First-principles data

InGaZnO4 in the amorphous state, O atom (bonded to 1 In, 1 Ga and 2 Zn; 3.03 Å from the defect) at an O vacancy (charge 0; the missing O was bonded to 1 In and 3 Zn; nearest metals Zn at 1.6 Å, In at 1.7 Å, Zn at 1.8 Å, Zn at 2.8 Å and Zn at 3.3 Å) / LAK on r2SCAN geometries (remark: such values missed their lab check; a learned potential made the glass; includes a lasting rearrangement of the glass) / ¹⁷O NMR quadrupolar coupling parameter C_Q 2.06 MHz